Simulation summary

[WC] LiSrBi (space group Pnma), (100) surface, 16.2 Å film: ionization potential (IP) = 3.6 eV
[HSEsol] (112̄0) NaLiBe₂P₂ surface (space group P3̄m1, #164), 3.6 Å thick: ionization potential (IP) = 4.6 eV
[r²SCAN] (100) RbAuSe surface (space group Cmcm, #63), 6.8 Å thick: ionization potential (IP) = 4.6 eV
[HSEsol] (100) BaHAt surface (space group P4/nmm, #129), 9.4 Å thick: ionization potential (IP) = 5.1 eV
[r²SCAN] K2LaReN4 (space group I-4), (100) surface, 6.1 Å film: ionization potential (IP) = 2.8 eV
[GGA-PBEsol] SnZnS2, In substituting for Zn in a sheet, 1 in 8 (remark: doubtful): ionization potential (IP) = 4.9 eV
[mBEEF] (010) Ga₃NPAs surface (space group Imm2, #44), 3.7 Å thick: ionization potential (IP) = 5.0 eV
[HISS+SOC] Cs3IrH6 (space group Fm-3m), (110) surface, 9.5 Å film: ionization potential (IP) = 4.0 eV